purpurite (MnPO4): theory against experiment

### Density
| source | value | notes |
|---|---|---|
| r²SCAN+U+rVV10 | 3.7 g/cm³ | calculated |
| r²SCAN+U | 3.6 g/cm³ | calculated |
| r²SCAN | 3.62 g/cm³ | calculated |
| lab | 3.4 g/cm³ | purpurite |